| formula | system | method | remark | quadrupole coupling C_Q of ⁷¹Ga [MHz] |
|---|---|---|---|---|
| amorphous InGaZnO4 generated with a cooling rate of 3 K/ps | Ga atom (bonded to 4 O; 3.69 Å from the defect) at an O vacancy holding one H (charge +1; as H on metal; the missing O was bonded to 1 Ga and 2 Zn; nearest metals Ga at 1.5 Å, Zn at 2.0 Å, Zn at 2.6 Å, Ga at 2.9 Å and Ga at 2.9 Å) | HSE06 on r2SCAN geometries | such values missed their lab check; a learned potential made the glass; includes a lasting rearrangement of the glass; the sign means little, as η is near 1 | -10.2 |